{"formula": "diamond-cubic germanium", "sg": "Fd-3m, No. 227", "case": "C–vacancy complex (C_Ge–V_Ge), at the measured lattice, charge -1, spin 1/2, about Cs symmetry, nucleus: Ge with 1 C at 1.99 Å and 3 Ge at 2.48 to 2.51 Å, 1.99 Å from the atom with the most spin, mean of 3 alike", "xc": "PBEsol on HSE06 geometries", "remark": "sensitive to the k-mesh; the isotropic part lacks core polarization", "isotropic ⁷³Ge hyperfine coupling a [MHz]": 5.55, "axial ⁷³Ge hyperfine coupling b (A∥ = a + 2b) [MHz]": -0.04}